Computed values

* GeSi₃C₆ (space group Cm): DFT-PBEsol volume 9.7 Å³ per atom
* Mg₆HgO₇ (space group R3̄m): DFT-r2SCAN electron effective mass 0.76 electron masses
* HfZrGe₂As₂ (space group P4mm): DFT-r2SCAN (remark: without LO-TO splitting) highest zone-center phonon 230 cm⁻¹
* BaHfV₂O₈ (space group P3̄m1): DFT-r2SCAN (remark: doubtful) hole mass (harmonic mean over directions) 2.141 m_e